Calculated properties

With ωB97X-D3(BJ), we obtain for gaseous Ru(PF3)3⁺ (doublet, cation of: tris(trifluorophosphine)ruthenium) a shortest centre–ligand Ru–P bond distance of 2.143 angstrom, a longest Ru(center)–P(ligand) distance of 2.306 angstrom, a minimum bond angle θ(P–Ru–P) of 89 deg and a max. bond angle P-Ru-P of 179 deg.
Calculations on gaseous Ru(PF3)5 with PBE0-D3(BJ) yield a shortest Ru-P bond length (center to ligand) of 2.220 angstrom, a longest Ru–P distance from central atom to ligand of 2.234 angstrom, an IAO charge on the central Ru of -0.30 e and an atoms-in-molecules (AIM) charge of the central Ru atom of -0.12 e.